Relaxed structures from a DFT study of trisilylamine adsorbed on bare Pd(111)

They can include metastable forms and reference structures, such as a clean host or a free molecule. Learned potentials proposed many of the starting structures, and made any amorphous part.

A slab (H9NPd64Si3), relaxed in r2SCAN+rVV10 with the first 32 atoms held:
77
Lattice="11.0037 0 0 -5.5019 9.5295 0 0 0 28" pbc="T T F"
Pd 0 1.589 5
Pd 2.751 1.589 5
Pd 5.503 1.589 5
Pd 8.254 1.589 5
Pd -1.375 3.971 5
Pd 1.375 3.971 5
Pd 4.127 3.971 5
Pd 6.878 3.971 5
Pd -2.751 6.354 5
Pd 0 6.354 5
Pd 2.751 6.354 5
Pd 5.503 6.354 5
Pd -4.127 8.736 5
Pd -1.375 8.736 5
Pd 1.375 8.736 5
Pd 4.127 8.736 5
Pd 1.375 0.794 7.246
Pd 4.127 0.794 7.246
Pd 6.878 0.794 7.246
Pd 9.629 0.794 7.246
Pd 0 3.177 7.246
Pd 2.751 3.177 7.246
Pd 5.503 3.177 7.246
Pd 8.254 3.177 7.246
Pd -1.375 5.559 7.246
Pd 1.375 5.559 7.246
Pd 4.127 5.559 7.246
Pd 6.878 5.559 7.246
Pd -2.751 7.942 7.246
Pd 0 7.942 7.246
Pd 2.751 7.942 7.246
Pd 5.503 7.942 7.246
Pd 2.751 0.01 9.486
Pd 1.384 2.401 9.513
Pd 4.133 2.377 9.484
Pd 6.879 2.382 9.495
Pd 9.623 2.375 9.485
Pd 0.009 4.746 9.472
Pd -2.746 4.774 9.513
Pd 2.741 4.765 9.52
Pd 5.505 4.757 9.48
Pd -4.113 7.132 9.512
Pd 4.136 7.14 9.49
Pd -1.393 7.153 9.47
Pd 1.39 7.159 9.469
Pd -5.501 9.528 9.467
Pd 0.015 9.52 9.515
Pd 2.74 9.522 9.524
Pd -0.002 6.354 11.616
Pd 0.004 1.561 11.734
Pd 4.133 3.971 11.731
Pd -4.145 8.75 11.728
Pd 2.723 1.589 11.772
Pd 5.504 1.616 11.77
Pd 8.264 1.579 11.772
Pd -1.377 3.953 11.796
Pd 6.835 3.97 11.761
Pd 5.497 6.332 11.767
Pd 2.759 6.358 11.836
Pd -1.394 8.743 11.802
Pd 4.154 8.761 11.777
Pd 1.418 3.95 11.894
Pd -2.805 6.332 11.877
Pd 1.374 8.795 11.885
H 4.12 0.884 12.598
H 8.179 3.14 12.595
H 4.225 7.186 12.608
H 1.475 4.097 13.629
Si -0.111 4.588 13.605
H -2.757 6.213 13.609
Si 1.532 7.153 13.612
Si -1.517 7.32 13.601
H 1.229 8.779 13.622
N -0.04 6.355 13.917
H -0.66 3.959 14.834
H 2.349 6.971 14.838
H -1.784 8.112 14.828

A slab (H9NPd64Si3), relaxed in r2SCAN+rVV10 with the first 32 atoms held:
77
Lattice="11.0037 0 0 -5.5019 9.5295 0 0 0 28" pbc="T T F"
Pd 0 1.589 5
Pd 2.751 1.589 5
Pd 5.503 1.589 5
Pd 8.254 1.589 5
Pd -1.375 3.971 5
Pd 1.375 3.971 5
Pd 4.127 3.971 5
Pd 6.878 3.971 5
Pd -2.751 6.354 5
Pd 0 6.354 5
Pd 2.751 6.354 5
Pd 5.503 6.354 5
Pd -4.127 8.736 5
Pd -1.375 8.736 5
Pd 1.375 8.736 5
Pd 4.127 8.736 5
Pd 1.375 0.794 7.246
Pd 4.127 0.794 7.246
Pd 6.878 0.794 7.246
Pd 9.629 0.794 7.246
Pd 0 3.177 7.246
Pd 2.751 3.177 7.246
Pd 5.503 3.177 7.246
Pd 8.254 3.177 7.246
Pd -1.375 5.559 7.246
Pd 1.375 5.559 7.246
Pd 4.127 5.559 7.246
Pd 6.878 5.559 7.246
Pd -2.751 7.942 7.246
Pd 0 7.942 7.246
Pd 2.751 7.942 7.246
Pd 5.503 7.942 7.246
Pd 0.005 0.003 9.479
Pd 8.244 0.001 9.492
Pd -1.379 2.388 9.51
Pd 1.382 2.376 9.486
Pd 4.129 2.377 9.487
Pd 6.873 2.38 9.491
Pd -2.739 4.768 9.512
Pd -0.002 4.755 9.493
Pd 2.752 4.764 9.483
Pd 5.51 4.763 9.471
Pd -4.119 7.148 9.496
Pd 4.127 7.143 9.478
Pd -1.369 7.152 9.505
Pd 1.382 7.152 9.488
Pd -2.74 9.522 9.514
Pd 0 9.524 9.516
Pd 4.151 3.983 11.732
Pd 6.865 3.978 11.74
Pd 0.033 6.328 11.745
Pd 5.488 6.351 11.737
Pd 4.114 8.731 11.722
Pd 0.004 1.589 11.776
Pd 2.721 1.617 11.763
Pd 5.523 1.624 11.774
Pd 8.233 1.582 11.779
Pd 1.405 3.935 11.756
Pd -2.802 6.357 11.808
Pd 2.802 6.359 11.776
Pd 1.396 8.729 11.819
Pd -4.195 8.758 11.765
Pd -1.366 3.977 11.885
Pd -1.391 8.761 11.89
H 4.122 0.921 12.613
H 9.612 2.293 12.639
H 1.501 5.487 12.569
H -2.905 7.961 12.625
Si -0.019 7.915 13.548
Si -1.704 5.49 13.613
N -0.746 6.639 14.514
H 0.577 8.786 14.613
H -2.44 4.747 14.68
Si -0.453 6.569 16.243
H 1.006 6.6 16.501
H -1.028 5.305 16.757
H -1.086 7.726 16.92

A slab (H9NPd64Si3), relaxed in rev-vdW-DF2 with the first 32 atoms held:
77
Lattice="11.0752 0 0 -5.5376 9.5914 0 0 0 28.182" pbc="T T F"
Pd 0 1.599 5.033
Pd 2.769 1.599 5.033
Pd 5.539 1.599 5.033
Pd 8.308 1.599 5.033
Pd -1.384 3.997 5.033
Pd 1.384 3.997 5.033
Pd 4.154 3.997 5.033
Pd 6.923 3.997 5.033
Pd -2.769 6.395 5.033
Pd 0 6.395 5.033
Pd 2.769 6.395 5.033
Pd 5.539 6.395 5.033
Pd -4.154 8.793 5.033
Pd -1.384 8.793 5.033
Pd 1.384 8.793 5.033
Pd 4.154 8.793 5.033
Pd 1.384 0.799 7.293
Pd 4.154 0.799 7.293
Pd 6.923 0.799 7.293
Pd 9.692 0.799 7.293
Pd 0 3.198 7.293
Pd 2.769 3.198 7.293
Pd 5.539 3.198 7.293
Pd 8.308 3.198 7.293
Pd -1.384 5.595 7.293
Pd 1.384 5.595 7.293
Pd 4.154 5.595 7.293
Pd 6.923 5.595 7.293
Pd -2.769 7.994 7.293
Pd 0 7.994 7.293
Pd 2.769 7.994 7.293
Pd 5.539 7.994 7.293
Pd 0.001 -0.001 9.528
Pd 2.768 0.009 9.547
Pd 4.158 2.393 9.545
Pd 9.686 2.39 9.545
Pd 0.008 4.778 9.531
Pd 5.539 4.789 9.541
Pd -1.402 7.199 9.529
Pd 1.398 7.206 9.528
Pd 4.162 7.188 9.549
Pd 1.392 2.416 9.573
Pd 6.923 2.398 9.555
Pd -2.766 4.806 9.573
Pd 2.758 4.796 9.579
Pd -4.141 7.18 9.571
Pd 0.014 9.582 9.575
Pd 2.758 9.586 9.582
Pd -0.002 6.396 11.688
Pd 0.003 1.572 11.808
Pd 2.743 1.599 11.845
Pd 5.54 1.626 11.843
Pd 8.315 1.59 11.848
Pd 4.159 3.996 11.805
Pd 6.88 3.996 11.837
Pd 5.534 6.373 11.839
Pd -4.171 8.806 11.8
Pd 4.18 8.819 11.847
Pd -1.385 3.981 11.866
Pd -2.822 6.374 11.948
Pd 2.774 6.398 11.902
Pd -1.402 8.797 11.872
Pd 1.424 3.974 11.963
Pd 1.384 8.849 11.954
H 4.15 0.873 12.681
H 8.245 3.167 12.679
H 4.24 7.229 12.684
H 1.467 4.132 13.728
Si -0.119 4.613 13.698
H -2.754 6.26 13.707
Si 1.548 7.19 13.704
Si -1.523 7.373 13.693
H 1.241 8.809 13.728
N -0.039 6.393 13.991
H -0.694 3.995 14.931
H 2.37 6.969 14.931
H -1.768 8.177 14.928

A slab (H9NPd64Si3), relaxed in vdW-DF2 with the first 32 atoms held:
77
Lattice="11.5682 0 0 -5.7841 10.0183 0 0 0 29.4364" pbc="T T F"
Pd 0 1.671 5.257
Pd 2.892 1.671 5.257
Pd 5.785 1.671 5.257
Pd 8.677 1.671 5.257
Pd -1.446 4.175 5.257
Pd 1.445 4.175 5.257
Pd 4.339 4.175 5.257
Pd 7.231 4.175 5.257
Pd -2.892 6.68 5.257
Pd 0 6.68 5.257
Pd 2.892 6.68 5.257
Pd 5.785 6.68 5.257
Pd -4.339 9.184 5.257
Pd -1.446 9.184 5.257
Pd 1.445 9.184 5.257
Pd 4.339 9.184 5.257
Pd 1.445 0.835 7.618
Pd 4.339 0.835 7.618
Pd 7.231 0.835 7.618
Pd 10.123 0.835 7.618
Pd 0 3.34 7.618
Pd 2.892 3.34 7.618
Pd 5.785 3.34 7.618
Pd 8.677 3.34 7.618
Pd -1.446 5.844 7.618
Pd 1.445 5.844 7.618
Pd 4.339 5.844 7.618
Pd 7.231 5.844 7.618
Pd -2.892 8.349 7.618
Pd 0 8.349 7.618
Pd 2.892 8.349 7.618
Pd 5.785 8.349 7.618
Pd 8.677 0.013 9.957
Pd 11.564 0.003 9.956
Pd -1.446 2.523 9.994
Pd 1.452 2.499 9.954
Pd 4.331 2.505 9.969
Pd 7.225 2.507 9.976
Pd -2.89 5.006 9.985
Pd -0.011 5.01 9.973
Pd 2.89 5.026 9.982
Pd 5.786 5.008 9.966
Pd -1.445 7.522 9.977
Pd 1.45 7.508 9.973
Pd 4.323 7.511 9.994
Pd 7.215 7.509 9.95
Pd -2.88 10.007 9.997
Pd -0.01 10.012 9.978
Pd 0.007 1.659 12.329
Pd 1.457 4.147 12.313
Pd 4.324 4.176 12.328
Pd -2.948 6.7 12.311
Pd -0.011 6.678 12.316
Pd -4.353 9.184 12.318
Pd 1.459 9.217 12.302
Pd 8.677 1.647 12.367
Pd 2.844 1.671 12.381
Pd 5.789 1.68 12.364
Pd 7.182 4.194 12.368
Pd 5.777 6.661 12.394
Pd 4.331 9.208 12.37
Pd -1.416 4.212 12.531
Pd 2.824 6.665 12.561
Pd -1.438 9.124 12.551
H 4.316 0.922 13.113
H 8.606 3.302 13.095
H 4.405 7.559 13.141
Si -0.935 5.086 14.662
N -0.01 6.644 14.683
Si 1.802 6.617 14.68
Si -0.896 8.226 14.663
H -0.105 4.113 15.413
H -2.196 5.365 15.39
H 2.187 5.378 15.399
H 2.218 7.815 15.446
H -2.154 7.989 15.411
H -0.023 9.174 15.396
